DFT results

Compound; Symmetry; Functional; Result
Cl2F2FeK2; C2/m; r2SCAN+U; "EFG Vzz (K) 1.04 ×10²¹ V/m²; asymmetry parameter η of the K EFG tensor 0.36; K quadrupolar coupling constant CQ (absolute value) 1.51 MHz; highest K NQR frequency 0.773 MHz; EFG Vzz (Fe) 8.65 ×10²¹ V/m²; asymmetry parameter η of the Fe EFG tensor 0.09"
BaAg3Au2; P6/mmm; r²SCAN; "EFG Vzz (Ba) 12.3 ×10²¹ V/m²; asymmetry parameter η of the Ba EFG tensor 0.00; Ba quadrupolar coupling constant CQ (absolute value) 70.2 MHz; highest Ba NQR frequency 35.1 MHz; EFG Vzz (Ag) 12.0 ×10²¹ V/m²; asymmetry parameter η of the Ag EFG tensor 0.35"
AlNi3Sc3; Cmcm; r²SCAN; "EFG Vzz (Al) 4.16 ×10²¹ V/m²; asymmetry parameter η of the Al EFG tensor 0.46; Al quadrupolar coupling constant CQ (absolute value) 14.7 MHz; highest Al NQR frequency 4.26 MHz"
CuIr4Si3Y2; P-4m2; r²SCAN; "EFG Vzz (Y) 3.08 ×10²¹ V/m²; asymmetry parameter η of the Y EFG tensor 0.21; EFG Vzz (Cu) -1.18 ×10²¹ V/m²; asymmetry parameter η of the Cu EFG tensor 0.00; Cu quadrupolar coupling constant CQ (absolute value) 6.26 MHz; highest Cu NQR frequency 3.13 MHz"